DFT results

According to DFT-PBEsol, HfZrGeN [P6̄m2] has a formation energy of -1.28 eV/atom.

At the DFT-HSE06 level, RuSi [F-43m] (remark: doubtful: it includes the strain energy of another functional's geometry) shows a formation energy of 0.22 eV/atom. When RuSi (phase not stated) is measured, the formation enthalpy is -84.5 kJ/mol (298 K).

According to DFT-r2SCAN, Ba₂TiMnSe₆ [P3̄m1] (biaxial ε_∥ = +2.25%, (0001) plane) (remark: not the ground state) has a calculated band gap of 0.00 eV.

According to vdW-DF-cx, MgLa₂TiO₆ [C2/m] (-1.2% [001] uniaxial strain) has a calculated band gap of 3.35 eV.

According to DFT-r2SCAN, HfRu3N4 [Pm-3m] (remark: doubtful: two programs disagree under PBEsol) has a formation energy of -0.03 eV/atom.

According to DFT-PBEsol, V2In3 [C2/m] has a density of states within about 0.2 eV of the Fermi level of 0.585 states/eV per atom, a shear modulus (Hill average) of 40.37 GPa, a Young's modulus (Hill average) of 105.8 GPa, a Poisson's ratio (Hill average) of 0.310, a longitudinal speed of sound in a polycrystal of 4.295 km/s and a transverse speed of sound in a polycrystal of 2.252 km/s.

According to DFT (LDA), monoclinic tungsten trioxide [P2₁/c] (+2% [010] uniaxial strain) (remark: doubtful: the cells may differ in a second way, such as a distortion that only some of them made, so their differences needn't come from the stated change) has a calculated band gap of 1.26 eV. Experiment gives WO3 (P21/c) a band gap of 2.7 eV (n-type).

According to DFT-r2SCAN, orthorhombic ruthenium diboride (biaxial ε_∥ = +0.5%, (100) plane) has a lowest optical phonon at the zone centre (negative if imaginary) of 138.8 cm⁻¹.

According to DFT-PBEsol, YTaN2O [Pmc21] has a hole mass (harmonic mean over directions) of 0.663 m_e, a shear modulus (Hill average) of 97.27 GPa, a Young's modulus (Hill average) of 245.7 GPa, a Poisson's ratio (Hill average) of 0.263 and a longitudinal speed of sound in a polycrystal of 6.001 km/s.

According to TPSS, VNb₂W₃ [P4/mmm] has a calculated band gap of 0.00 eV.

According to HSE06+D3(BJ), ordered Ge₀.₅Si₀.₅C [P6̄m2] has a volume of 14.0 Å³/atom.

According to r²SCAN-L, AgCuAl₆ [Fm3̄m] has a volume of 15.6 Å³/atom.

At the DFT (LDA) level, Fe₃MoAl₂ [P3m1] (remark: doubtful: it includes the strain energy of another functional's geometry) shows an energy of mixing from Fe2Al and Mo2Al in the P-3m1 structure of 83.30 meV/atom.

According to DFT-PBEsol, LiRh₂In [Fm3̄m] has a density of states within about 0.2 eV of the Fermi level of 0.852 states/eV per atom and a mean Fermi velocity of 4.493 10⁵ m/s.

According to BEEF-vdW, NbPt3 [Pm-3m] (+1% biaxial strain in the (001) plane) (remark: without LO-TO splitting) has a highest zone-center phonon of 156 cm-1.

At the DFT-HSE06 level, ordered Ga₀.₂₅Al₀.₇₅As [P4̄3m] shows a calculated band gap of 1.92 eV. Experimentally, Ga0.25Al0.75As (alloy, F-43m) has a band gap of 2.0 eV (300 K, indirect, Schottky barrier photoresponse).